Crystal, Space group, Case, Method, Result
tetragonal CHN, I4mm, at 6 GPa, DFT (LDA), lowest zone-center optical phonon frequency (negative if imaginary) 352.6 cm⁻¹
ordered Sn0.5Ge0.25Si0.25, "P-4m2, tetragonal", under 4 GPa, GFN1-xTB (tight binding), volume per atom 26 Å3/atom